Computed values

According to r²SCAN, Sc2Zr4In3N3 in C2/c has an enthalpy of formation of -1.3 eV per atom.